Ru self-diffusion along the Σ7 (21-30)[0001] symmetric tilt grain boundary in hcp Ru by RPBE (remark: the same calculation in r2SCAN missed its lab check) → total activation energy for diffusion along [0001] 1.99 eV, total activation energy for diffusion along [4$\bar{5}$10] 2.99 eV
iron diffusion in bulk face-centered cubic copper by DFT-PBEsol (remark: the same calculation in r2SCAN missed its lab check) → Arrhenius activation energy for diffusion, including any point-defect formation term 2.16 eV
GB diffusion of Pd in the Σ5 (310)[001] symmetric tilt GB of fcc Au by RPBE (remark: the same calculation in r2SCAN missed its lab check) → total activation energy for diffusion along [001] 0.78 eV, total activation energy for diffusion along [1$\bar{3}$0] 0.78 eV
hydrogen diffusion in bulk face-centered cubic silver by DFT-r2SCAN (remark: this method missed its lab check) → Arrhenius activation energy for diffusion, including any point-defect formation term 0.18 eV